Within HSE06@PBE, W2TeO9 (Cmmm) (+3% shear strain between [100] and [001]) is found to have a calculated minimum direct band gap of 3.066 eV.
NbReS4 (P-6m2) (P = 2 GPa) was studied in r2SCAN, where its density of states within about 0.2 eV of the Fermi energy equals 0.709 states/eV per atom.
Within PBE, a two-dimensional (2D) nanosheet of As4P3Br3 (remark: doubtful) is found to have an E_vac − E_CBM of 4.53 eV.
NaCuB2Te4 (I422) was studied in PBE (remark: doubtful), where its density of states within about 0.2 eV of the Fermi energy equals 0.123 states/eV per atom.